r2SCAN+rVV10 gives the etch step *TiF2 + *O + HF(g) + HF(g) → *TiF2-F + *O-H + HF(g) (HF splitting its H-F bond over TiF2 and O, with a second HF as the proton's relay) on fluorinated rutile TiO₂(110) surface with 5.2 terminal and 5.2 bridging F atoms per nm² (starting coordination of one Ti at the site: 4 O at 1.86, 1.90, 1.90, 2.02 Å + 2 F at 1.97, 1.97 Å, A_cell = 1.15 nm²) (remark: not checked against measurements; a better way to the gas may need less; sensitive to the slab's thickness; the surface is metastable, as it has a lower form) an energy to desorb the gaseous product of 0.42 eV.